Task: estimate the r²SCAN result for Co5 Fe2 Ti1 [I4/mmm].
Answer: mean interband ε2 from 800 to 2500 nm 30

Task: estimate the r²SCAN+rVV10 result for Bi3 Ca3 Pt2 [Cmcm].
Answer: mean interband ε2 from 800 to 2500 nm 19